Simulation summary

transition-state theory on r2SCAN+rVV10 predicts that the reaction Ru(dmbd)(CO)3 → Ru(dmbd)(CO)2* + CO* (Ru(dmbd)(CO)3 = tricarbonyl(2,3-dimethylbutadiene)ruthenium) at a full inhibitor layer of acetic acid (bound by AcOH → C2H3O2* + ½ H2; 7.6 per nm²), less one molecule per cell, on bare Ru(0001) (1.57 nm² cell, gas at 10 Pa) (remark: not checked against measurements; a higher saddle may lie on the way; from a constrained structure, not a true saddle; the inhibitors move aside, over an unknown barrier; with estimated vibrations) has a log10 of the prefactor of the reaction from the adsorbed state in s⁻¹ (250 °C) of 11.7 and a log10 of the rate constant of the reaction from the adsorbed state in s⁻¹ (250 °C) of -6.2.
transition-state theory on r2SCAN+rVV10 gives the reaction O-H* + MoO2Cl2 → O-MoO2Cl* + HCl at a full inhibitor layer of butylphosphonic acid (bound by BuPO3H2 + OH* → PC4H10O3* + H2O; 3.4 per nm²), less one molecule per cell, on amorphous SiO2 with 4.1×10¹⁴ OH/cm² (1.45 nm² supercell, gas pressure 10 Pa) (remark: not checked against measurements; an unconfirmed saddle; one patch of a glass that a learned potential made; the slab has a lower form; with estimated vibrations) a log10 of the prefactor of the reaction from the adsorbed state in s⁻¹ (400 °C) of 13.2 and a log10 of the rate constant of the reaction from the adsorbed state in s⁻¹ (400 °C) of 5.3.